Simulation summary

* potassium lithium indium arsenide (KLiInAs2) (C2/m): r2SCAN+rVV10 mean energy of the filled arsenic 4s states measured from the valence band edge -10.35 eV, As 4p orbital occupancy per atom 4.0, mean energy of the filled arsenic 4p states measured from the valence band edge -2.22 eV
* Ba2Si2Te5 (Pna2_1): r2SCAN+rVV10 mean energy of the filled tellurium 5p states measured from the valence band edge -1.99 eV
* Sr2GaSiP (P21/m): r2SCAN+rVV10 mean energy of the filled phosphorus 3p states measured from the valence band edge -2.09 eV
* MnTlH2Cl8 (C2/m): r2SCAN+U+rVV10 mean energy of the filled hydrogen 1s states measured from the valence band edge -5.54 eV, Cl 3p orbital occupancy per atom 5.4, mean energy of the filled chlorine 3p states measured from the valence band edge -1.96 eV
* FrMnCmSe3 (Cmcm): r2SCAN+rVV10 mean energy of the filled selenium 4p states measured from the valence band edge -1.92 eV
* ordered SnTe0.2Se0.8 (I4): r2SCAN+rVV10 mean energy of the filled tellurium 5p states measured from the valence band edge -3.21 eV, Se 4p orbital occupancy per atom 4.5, mean energy of the filled selenium 4p states measured from the valence band edge -3.39 eV
* ordered InSe0.75S0.25 (P6_3mc): r2SCAN+rVV10 mean energy of the filled sulfur 3p states measured from the valence band edge -3.12 eV
* NaPdUS3 (Cmcm): r²SCAN mean energy of the filled sulfur 3p states measured from the valence band edge -3.30 eV
* NaBaGaS3 (Pnma): r²SCAN mean energy of the filled sulfur 3p states measured from the valence band edge -1.68 eV
* KYHgCl6 (P-31c): r2SCAN+rVV10 mean energy of the filled chlorine 3p states measured from the valence band edge -1.34 eV
* silver cobalt plutonium chloride (AgCoPuCl6) (P-31c): r2SCAN+U mean energy of the filled plutonium 5f states measured from the valence band edge -0.55 eV, Cl 3p orbital occupancy per atom 5.5, mean energy of the filled chlorine 3p states measured from the valence band edge -2.93 eV
* Ag2RbPSe2S2 (C2): r2SCAN+rVV10 mean energy of the filled selenium 4p states measured from the valence band edge -3.09 eV, S 3p orbital occupancy per atom 4.7, mean energy of the filled sulfur 3p states measured from the valence band edge -3.66 eV